Calculated properties

With LAK on r²SCAN geometries, we obtain for a Zn atom (neighbours O at 1.87, 1.92 and 1.98 Å; nearest metal In at 2.68 Å; 2.61 Å from the defect) at an O vacancy holding one H (charge 0; as H on metal; the missing O was bonded to 2 In, 1 Ga and 1 Zn; nearest metals Ga at 1.8 Å, In at 2.0 Å, In at 2.5 Å, Zn at 2.6 Å and In at 3.2 Å) in a-InGaZnO4 at a low density of 5.53 g/cm³ (remark: not checked against measurements; a learned potential made the glass; the isotropic part lacks core polarization; this form is never the stable one in HSE06) an isotropic ⁶⁷Zn hyperfine coupling constant of 77.0 MHz, a ⁶⁷Zn hyperfine tensor eigenvalue closest to zero of 64.0 MHz, a principal value of A(⁶⁷Zn) with the second-largest magnitude of 70.0 MHz and a principal value of A(⁶⁷Zn) with the largest magnitude of 98.0 MHz.

Calculations on gaseous BMe3(thf) (name: trimethyl(tetrahydrofuran)boron) with binary-encounter-Bethe (BEB) theory on Hartree-Fock orbitals with an ωB97M-V threshold (remark: not checked against measurements) yield a Maxwellian electron-impact ionization rate coefficient at T_e = 2 eV of 3.6e-16 m³/s, a Maxwellian electron-impact ionization rate coefficient at T_e = 3 eV of 3.3e-15 m³/s, a Maxwellian electron-impact ionization rate coefficient at T_e = 5 eV of 2.4e-14 m³/s and a Maxwellian electron-impact ionization rate coefficient at T_e = 10 eV of 1.4e-13 m³/s.

Calculations on the band of the Hf-O stretch of OH bonded to Hf (one mode per cell) at the reacting site after the step Hf-O-H* + AlMe3 → Hf-O-AlMe2* + CH4 (earlier: HfCl4 binds at O-H and loses Cl as HCl, then H2O replaces the grafted group's Cl with OH, releasing HCl (three times)) on hydroxylated α-cristobalite SiO2(101) (single silanols, 4.9 OH/nm²) (1.6 nm² cell) with PBEsol (remark: the product may have lower forms) yield a mean internuclear distance r of the bonds taking part in the stretch of 1.979 Å.

With HSE06, we obtain for a copper atom occupying a boron lattice site in c-boron nitride (charge 0, spin 1, about C2v symmetry, nucleus: N with 4 B at 1.55 to 1.57 Å, 3.98 Å from the atom with the most spin, mean of 2 alike) a p-orbital spin population in the atom's PAW sphere of 0.020 electrons.

Calculations on a P atom (bonded to 3 Cl, and to Ir of the surface) of intact adsorbed PCl3 on bare Ir(111) (coverage 0.98 per nm²) with PBEsol ΔSCF on r²SCAN+rVV10 geometries (remark: not checked against measurements; at best metastable, as a reacted form is lower) yield a shift in P 2p3/2 core ionisation energy (binding energy plus adsorbate-free surface work function) relative to phosphorus attached to 3 Cl in PCl3 gas of -1.85 eV.

Calculations on a surface Y atom (bonded to 5 O, and to Cl of the adsorbate; 1.5 Å below the adsorbate-free surface's top heavy atom) beside reacted SiMe3Cl (split into C3H9Si (on O) and Cl (on Y)) on fluorinated bixbyite Y2O3(111) slab with 3.1 bridge-site F atoms per nm² of surface (coverage 0.52 per nm²) with HSE06 ΔSCF on r²SCAN+rVV10 geometries (remark: its lab check passed, but had no case like this; its calibration, in a metal, may not carry over; other products may be lower; less sure for a transition metal in a compound) yield a BE(Y 3d5/2) relative to E_vac of the surface prior to adsorption (single-line experimental calibration) of 161.22 eV.

With HSE06, we obtain for Li2Sn5 (P4/mbm, No. 127) (r2SCAN structure) a ballistic conductance per unit area across the (001) plane of 0.658 ×10¹⁵ S/m², a ballistic conductance per unit area across the (100) plane of 0.708 ×10¹⁵ S/m², a ballistic conductance per unit area across the (110) plane of 0.646 ×10¹⁵ S/m², a ballistic conductance per unit area across the (101) plane of 0.686 ×10¹⁵ S/m² and a ballistic conductance per unit area across the (111) plane of 0.711 ×10¹⁵ S/m².

With HISS, we obtain for an H-decorated As vacancy near the Al2O3 interface on the In-terminated InAs(001) surface (2.0 Å into the InAs from interface 1, the upper cation-terminated (001) face of InAs against Al2O3) (remark: one site in one model; includes a wider rearrangement of the stack; the defect moves or rebonds away from this site; its depth differs with its charge; not checked against measurements) a detachment energy of hydrogen as a free atom, with the charge state staying at +2 of 1.73 eV, a detachment energy of hydrogen as a free atom, with the charge state staying at 0 of 1.87 eV, a detachment energy of hydrogen as a free atom, with the charge state staying at -1 of 1.99 eV, a binding energy of H in the p-type limit (E_F at the InAs VBM, free-atom reference, positive if bound) of 1.19 eV and an E_b vs. free H atom (E_F = E_v + E_g/2 in InAs, > 0 if bound) of 1.47 eV.

With PBEsol on HSE06 geometries, we obtain for the fluorine–scandium complex (F_i–Sc_Si) in 4H-SiC (4H polytype, charge -1, spin 1/2, on the quasi-cubic site of Si, about C1 symmetry, nucleus: Sc with 1 F at 2.11 Å and 4 C at 2.11 to 2.26 Å, part of the defect, 2.26 Å from the atom with the most spin) (remark: not checked against measurements; this charge is never the stable one) a C_Q(⁴⁵Sc) of 15.7 MHz.

Calculations on the hydrogen–lanthanum complex (H_i–La_Hf) in ferroelectric orthorhombic HfO2 (charge +1, spin 1/2, about C1 symmetry, nucleus: La with 8 O at 2.25 to 2.91 Å and 1 H at 2.87 Å, part of the defect, 2.3 Å from the atom with the most spin) with r²SCAN on HSE06 geometries (remark: a lower, rearranged state exists; the electron may be partly the host's own) yield an atomic spin population (Voronoi partitioning) of 0.035 electrons.

Calculations on the band of the free N-H stretch of hydrogen-bonded NH2 bonded to Hf and Si (one mode per cell) at the reacting site after the step N-H* + HfCl4 → N-HfCl3* + HCl on (10-10)-oriented β-Si3N4 with 4.5 NH2 and 4.5 NH surface species per nm² (1.3 nm² cell) with PBEsol (remark: the product may have lower forms) yield a mean internuclear distance r of the bonds taking part in the stretch of 1.028 Å.

Calculations on the aqueous conversion of [Y(C2H3O2)2(H2O)5]⁺ (tricapped trigonal prismatic, singlet, ligand bound by 4 carboxyl O) to [Y(C2H3O2)2(H2O)4]⁺ (dodecahedral, singlet, ligand bound by 4 carboxyl O) (balanced by liquid water; ligand, in any protonation state: acetate) with r²SCAN-D4/SMD//B3LYP-D4 with no outer waters (remark: not checked against measurements) yield a standard Gibbs free energy change at 25 °C of 0.4 kJ mol⁻¹.

Calculations on an O atom (bonded to 1 In and 2 Ga; 3.21 Å from the defect) at interstitial H (charge +1; as a hydroxyl; nearest metals Ga at 2.5 Å, In at 2.6 Å, Ga at 2.6 Å, In at 2.7 Å and In at 2.9 Å) in amorphous In-Ga-O with In:Ga = 1:2 with r2SCAN (remark: not checked against measurements; a learned potential made the glass; without the cell's charged background, about 0.2 eV higher per unit of positive charge; with the core hole its sign may differ) yield an O 1s BE shift (initial state only) vs. mean O BE of the defect-free film of 0.61 eV and an O 1s binding energy shift without final-state effects, relative to the same atom in the absence of the defect of 0.03 eV.

Calculations on one Zr atom adsorbed on θ-TaN(0001) with NH occupying every site of the next N layer with transition-state theory on rev-vdW-DF2 (remark: the same calculation in r2SCAN+rVV10 missed its lab check on barriers; it has partly or wholly broken a bond of the surface; an idealized termination; the prefactor is assumed, and may be tenfold off) yield an adatom hop rate per path along the easy diffusion direction at 25 °C of 5.5e-13 s⁻¹, an adatom hop rate per path along the easy diffusion direction at 100 °C of 7.5e-08 s⁻¹, an adatom hop rate per path along the easy diffusion direction at 250 °C of 0.058 s⁻¹ and an adatom hop rate per path along the easy diffusion direction at 400 °C of 110 s⁻¹.

Calculations on tetragonal (P42/nmc) Hf0.75Zr0.25O2:Sr with Sr at a cation-site fraction of 6.25% and compensating V_O at an O-site fraction of 3.12% (stress-free, one quasi-random Hf23Zr7Sr2O62 cell) with HSE06 on r²SCAN+rVV10 geometries (remark: not checked against measurements; the tetragonal cell is distorted, and is tetragonal only on average) yield an offset of the highest occupied level from that of the polar Pca2_1 phase, aligned at the anions of 0.02 eV and a ΔE_C relative to the polar Pca21 phase (aligned at the anions) of 0.57 eV.

With r²SCAN+rVV10, we obtain for Co-doped wurtzite ZnO with Co on 4.17% of cation sites (stress-free, one quasi-random Zn46Co2O48 cell, lowest unconstrained path found for polarization reversal in 48 formula units) (remark: not checked against measurements; a structure has almost no gap, so the k-mesh may be too coarse) an activation barrier for ferroelectric switching of 66.3 meV per formula unit.

With HSE06 on r²SCAN geometries, we obtain for a Ga atom (bonded to 4 O at 1.80 to 1.88 Å) in amorphous Ga-Zn-O with Ga:Zn = 2:1 (defect-free, quenched sample 3) (remark: such values missed their lab check; a learned potential made the glass) a quadrupole interaction constant C_Q of the ⁷¹Ga nucleus of -18.2 MHz.

Calculations on polar orthorhombic (Pca21) Hf0.5Zr0.5O2 with Lu on 6.25% of the cation sites and compensating vacancies on 1.56% of the O sites ((001) film at -2% biaxial strain, one quasi-random Hf15Zr15Lu2O63 cell, uniform polarization reversal with the polar and spacer layers swapping roles) with LDA (remark: the same calculation in r2SCAN+rVV10 missed its lab check; real films switch at far lower fields) yield a homogeneous-switching coercive field from the path's steepest slope, forward of 9.5 MV/cm and an intrinsic E_c from the steepest slope of the path (backward) of 8.3 MV/cm.

Calculations on the gas-phase protolysis TaCl5 + CH3C(O)OH → Ta(CH3C(O)O)Cl4 + HCl with transition-state theory with Eckart tunneling on ωB97M-V//ωB97X-D3(BJ) (remark: this method missed its lab check on rates; part of the path wasn't followed, so the barrier may be higher; overstated, as the saddle lies below the reactants) yield a log₁₀ of the rate coefficient in cm³ molecule⁻¹ s⁻¹ at 100 °C in the high-pressure limit of -12.8, a log₁₀ of the rate coefficient in cm³ molecule⁻¹ s⁻¹ at 200 °C in the high-pressure limit of -13.0, a log₁₀ of the rate coefficient in cm³ molecule⁻¹ s⁻¹ at 300 °C in the high-pressure limit of -13.1 and a log₁₀ of the rate coefficient in cm³ molecule⁻¹ s⁻¹ at 400 °C in the high-pressure limit of -13.1.

Calculations on the reaction HCl(g) → HCl(surface, split or whole) on OH/H-terminated GaN(10-10) (OH on every top Ga, H on every top N) with 1.0 HCl nm⁻² adsorbed (0.99 nm² cell) with rev-vdW-DF2//r²SCAN+rVV10 (remark: not checked against measurements; a rebuilt layer, which a real surface needn't reach) yield a mean ΔE_rxn from zero up to this coverage of -1.44 eV.

With RPBE, we obtain for a single Al adatom at an A step (with a square microfacet), with Cu in every second site of its edge, of Al(111) (remark: the same calculation in r2SCAN+rVV10 missed its lab check on barriers; the added element's arrangement is assumed) a diffusion barrier for hops on the terrace above the step of 0.058 eV, an energy barrier for hops parallel to the step, at its lower edge of 0.438 eV, an E_a for step descent by hopping (initial state at the upper step edge) of 0.004 eV, an Ehrlich–Schwoebel barrier for hopping (step-descent saddle energy minus terrace saddle energy) of -0.007 eV, a step-down diffusion barrier via atomic exchange, relative to the upper-edge site of 0.004 eV and an additional step-edge barrier for exchange descent, taken as descent saddle energy minus terrace saddle energy of -0.007 eV.

With r2SCAN, we obtain for GaAs (F-43m) with Al on 3.12% of the Ga sites (6.9×10²⁰ cm⁻³) (periodic array of neutral dopants, at the undoped r2SCAN lattice) (remark: not checked against measurements) a calculated lattice-strain component of ΔE_g upon doping of -0.001 eV.

Calculations on F-43m 3C-SiC with Mn impurities filling 3.12% of the C sites (N_Mn = 1.5×10²¹ cm⁻³) (neutral dopants repeated periodically, r2SCAN lattice constants of the undoped host, site symmetry m (Cs), SOC neglected) with TASK on r²SCAN geometries (remark: not checked against measurements; another form is close in energy, and other methods may prefer it) yield a shift on doping of the fourth-lowest level into which the valence band edge splits (minority spin) of 0.539 eV and a spectral weight of the fourth-lowest level into which the valence band edge splits (minority spin) of 13 %.

Calculations on CdTe:Al (F-43m, N_Al = 9.0×10²⁰ cm⁻³, 6.25% of Cd sites) (periodic array of neutral dopants, at the undoped r2SCAN+rVV10 lattice, no spin-orbit coupling) with r2SCAN (remark: the same calculation in HSE06 missed its lab check) yield a calculated change in the gap between the host-like VBM and CBM on doping of -0.021 eV.

Calculations on F_i migration in WSi2 (I4/mmm, No. 139) (at the highest saddle for diffusion within the (001) plane, F next to 2 Si and 1 W) with r2SCAN yield a shortest fluorine-silicon distance of 1.65 Å, a shortest fluorine-tungsten distance of 2.14 Å, a F offset from the nearest ideal Si position of 1.06 Å and a jump length of F of 1.17 Å.

Calculations on Co on Al's site in α-Al2O3 (R-3c) (charge -1, spin 3/2, about C3 symmetry, nucleus: Al with 6 O at 1.83 to 2.02 Å, 2.78 Å from the atom with the most spin, mean of 3 alike) with DD-PBE0 on HSE06 geometries yield a ²⁷Al quadrupolar coupling constant of 1.89 MHz and an atomic spin population (Voronoi partitioning) of -0.001 electrons.

With r2SCAN, we obtain for an H atom (neighbours Zn at 1.63 Å (which has 3 O), In at 1.77 Å (4 O); nearest O at 2.36 and 2.53 Å) at an O vacancy holding one H (charge -1; as H on metal; the missing O was bonded to 2 In and 2 Zn; nearest metals Zn at 1.7 Å, In at 1.9 Å, Zn at 2.2 Å, In at 2.4 Å and Zn at 3.3 Å) in amorphous In-Ga-Zn oxide (In:Ga:Zn = 3:1:1) (remark: such values missed their lab check, which had only other elements; a learned potential made the glass; it may ionize in a larger cell; metals trap two of the electrons, and in HSE06 such forms are almost never as stable as charge +1) a ²H C_Q of 0.094 MHz and an EFG tensor asymmetry of 0.20.

Calculations on gaseous TiCl4(NMe3) (name: tetrachloro(trimethylamine)titanium) with binary-encounter-Bethe (BEB) theory on G0W0 levels//ωB97X-D3(BJ) (remark: not checked against measurements) yield a total EI cross section (12 eV) of 0.515 Å², a total EI cross section (15 eV) of 3.90 Å², a total EI cross section (20 eV) of 10.6 Å², a total EI cross section (30 eV) of 19.9 Å², a total EI cross section (50 eV) of 27.2 Å² and a total EI cross section (70 eV) of 28.6 Å².

With transition-state theory on PBEsol, we obtain for the isolated Sn adatom on Pd(111) at an A step (square microfacet) (remark: the same calculation in r2SCAN+rVV10 missed its lab check on barriers; only a scale, as the barrier is under 3 kT) a single-path rate of terrace migration by hopping at 250 °C of 1.2e+11 s⁻¹ and a single-path rate of terrace migration by hopping at 400 °C of 2.2e+11 s⁻¹.

With PBEsol on HSE06 geometries, we obtain for the antimony–aluminum complex (SbSn–AlSn) in rutile SnO2 (P42/mnm, No. 136) (charge +1, spin 1/2, about C1 symmetry, nucleus: Sn with 6 O at 2.03 to 2.22 Å, 2.22 Å from the atom with the most spin, the higher in isotropic coupling's size of 2 such) (remark: the isotropic part lacks core polarization) an isotropic ¹¹⁹Sn hyperfine coupling constant A_iso of 140 MHz and an anisotropic part (A∥ − a)/2 of the ¹¹⁹Sn hyperfine interaction of 4.34 MHz.

Calculations on substitutional selenium on the arsenic site (SeAs) in In3AlAs4 (P-43m, No. 215) (an ordered alloy, with the pure elements as reservoirs) with r²SCAN+rVV10 with HSE06 band edges (remark: not checked against measurements) yield a formation energy (E_F = E_g/2) of -0.70 eV and an energetically most favorable charge state, Fermi level halfway between VBM and CBM of 1 e.

With rev-vdW-DF2, we obtain for CH3CH2NH2* dissociation to CH2CH2NH2* + H* on the CoSi2(110) surface exposing both Co and Si (remark: not checked against measurements) a Δ_rE for separately adsorbed species of -0.01 eV.